Crystal; Space group; Case; Method; Remark; Average distance from the dopant site to its 12 nearest neighbors [angstrom]
tetragonal Pt3Al; P4/mbm; Zn substituting for Pt (site 1 of 3), 8.33% Zn substitution; DFT (r2SCAN); doubtful: the cells may differ in a second way, such as a distortion that only some of them made, so their differences needn't come from the stated change; 2.771
SrPbNb2O6; Fm-3m; Tl substituting for Pb, 1 of 4 replaced; DFT (r2SCAN); doubtful: a reported test of magnetic order or of stability may not show what is said of it; 2.921
Ba2ZrRuO6; P4/mmm; Ca substituting for Ba, 1 of 8 replaced; DFT (r2SCAN); doubtful: the result may have an error that comes from the set-up or the analysis; 2.880